Calculated properties

crystal & space group & theory & result \\
\hline
tetragonal YRuIr$_{2}$B & P4/mmm & r2SCAN meta-GGA & Bader partial charge averaged over Y sites 1.77 e; Bader partial charge averaged over Ru sites -0.22 e; Bader partial charge averaged over Ir sites -0.73 e; Bader partial charge averaged over B sites -0.08 e \\
SrSeO4 & I41/amd & r2SCAN meta-GGA & Bader partial charge averaged over Sr sites 1.71 e; Bader partial charge averaged over Se sites 3.01 e; Bader partial charge averaged over O sites -1.18 e \\